| crystal | functional | remark | result |
|---|---|---|---|
| Pb (110) (Fm3̄m)/CoCr₂O₄ (110) (Fd3̄m) | r²SCAN+rVV10 | this method failed a lab check: work of separation | work of separation 1.20 J/m^2 |
| Pt (111) on a fluorite-type ThO₂ (110) substrate | r²SCAN+rVV10 | this method failed a lab check: a work of adhesion's change between two substrates | work of separation 1.35 J/m^2; work of adhesion (capped at twice the metal surface energy) 1.35 J/m^2; Young–Dupré contact angle 111 ° |
| Cmc21 Ca3Ti2O7(100) on I4/mmm CaO2(001) | r²SCAN+rVV10 with HSE06 band edges | - | barrier height for holes going from Ca₃Ti₂O₇ to CaO₂ 0.863 eV; barrier height for electrons going from CaO₂ to Ca₃Ti₂O₇ -0.215 eV |
| TaC (100) (Fm3̄m)/K₃Bi (0001) (P6₃/mmc) | r²SCAN+rVV10 | this method failed a lab check: work of separation | work of separation 0.477 J/m^2 |
| AlP (110) (F4̄3m)/B₆As (101̄1) (R3̄m) | r²SCAN+rVV10 | - | d_min (film–substrate) 1.95 angstrom; potential step due to the interface dipole -1.08 eV |
| La₂O₂Se (0001) (P3̄m1)/SnO₂ (110) (P4₂/mnm) interface | r²SCAN+rVV10 with HSE06 band edges | - | barrier height for holes going from La₂O₂Se to SnO₂ 2.43 eV; barrier height for electrons going from SnO₂ to La₂O₂Se 2.84 eV |
| bilayer with GeI₂ on top of GeS | HSE06 with r²SCAN's spin-orbit shift | - | theoretical band gap of GeS 2.38 eV; theoretical band gap of GeI₂ 2.66 eV |
| RuAl (110) (Pm3̄m)/AgScO₂ (011̄2) (R3̄m) | r²SCAN+rVV10 with HSE06 band edges | this method failed a lab check: a barrier's change between two metals on one substrate | Schottky barrier to the conduction band 1.33 eV; Schottky barrier to the valence band 2.19 eV |